First-principles data

Q: What does MACE-MPA-0 (machine-learned potential) give for monoclinic ordered KTe0.5S1.5 (Cc, No. 9)?
A: The formation energy is -0.75 eV atom⁻¹.

Q: What does HSE06 give for tetragonal SnMoO4 (I4_1md, No. 109) (remark: not the ground state)?
A: The formation energy is -1.75 eV atom⁻¹.

Task: estimate the r²SCAN+SOC result for trigonal Nb3TiC2Ge2 (P3m1, No. 156).
Answer: formation energy -0.69 eV atom⁻¹

Task: estimate the HSE06 result for cubic IrPS (P2_13, No. 198).
Answer: formation energy -0.95 eV atom⁻¹

Task: estimate the r2SCAN result for TaNi6Cu (P-6m2).
Answer: formation energy -0.10 eV atom⁻¹

Q: What does r²SCAN+rVV10 give for trigonal BaPdBiO6 (P312, No. 149)?
A: The formation energy is -1.23 eV atom⁻¹.

Q: What does HSE06 give for monoclinic ordered BeGeP1.5Sb0.5 (C2, No. 5)?
A: The formation energy is -0.22 eV atom⁻¹.

Task: estimate the PET-OMat-S (machine-learned potential) result for hexagonal Nb2RuN (P-6m2, No. 187).
Answer: formation energy -0.45 eV atom⁻¹

Q: What does MACE-MPA-0 (machine-learned potential) give for FeGa2S4 (P-42m) (remark: not the ground state)?
A: The formation energy is -0.56 eV atom⁻¹.

Task: estimate the r²SCAN+rVV10 result for tetragonal CuCoP (P4/nmm, No. 129).
Answer: formation energy -0.28 eV atom⁻¹

Task: estimate the MACE-MPA-0 (machine-learned potential) result for monoclinic Y4Te3Se3S (C2, No. 5).
Answer: formation energy -1.61 eV atom⁻¹

Q: What does HSE06 give for orthorhombic TaNiAl (Imma, No. 74)?
A: The formation energy is -0.46 eV atom⁻¹.

Task: estimate the HSE06 result for tetragonal WRhCu2 (P4/mmm, No. 123).
Answer: formation energy 0.38 eV atom⁻¹

Q: What does optPBE-vdW give for HfPdGeSi (Pmn21)?
A: The formation energy is -0.38 eV atom⁻¹.

Q: What does AM05 give for Na2Be2AsP (Imma) (remark: doubtful: it includes the strain energy of another functional's geometry)?
A: The formation energy is -0.38 eV atom⁻¹.

Task: estimate the HSE06 result for trigonal Pb2HgSTe2 (P-3m1, No. 164) (remark: doubtful: it includes the strain energy of another functional's geometry).
Answer: formation energy -0.32 eV atom⁻¹

Task: estimate the MACE-MPA-0 (machine-learned potential) result for cubic ZrTaTi2 (Fm-3m, No. 225).
Answer: formation energy 0.12 eV atom⁻¹

Q: What does MS-B86bl give for YTi2Rh3 (P4/mmm)?
A: The formation energy is -0.82 eV atom⁻¹.

Q: What does LDA give for tetragonal FeAu3 (I4/mmm, No. 139) (remark: doubtful: it includes the strain energy of another functional's geometry)?
A: The formation energy is 0.21 eV atom⁻¹.

Q: What does SCAN give for Ca3AlGaAs4 (C2) (remark: doubtful: it includes the strain energy of another functional's geometry)?
A: The formation energy is -1.03 eV atom⁻¹.

Task: estimate the LDA result for tetragonal Rh2ZnAl (P4/mmm, No. 123).
Answer: formation energy -0.83 eV atom⁻¹

Task: estimate the mBEEF result for orthorhombic PtCu (Pmma, No. 51) (remark: doubtful: it includes the strain energy of another functional's geometry).
Answer: formation energy -0.11 eV atom⁻¹

Task: estimate the SCAN result for rhombohedral NaSnSb (R3m, No. 160) (remark: doubtful: it includes the strain energy of another functional's geometry).
Answer: formation energy -0.27 eV atom⁻¹

Q: What does PBEsol give for orthorhombic TaWMo4 (Cmmm, No. 65)?
A: The formation energy is -0.10 eV atom⁻¹.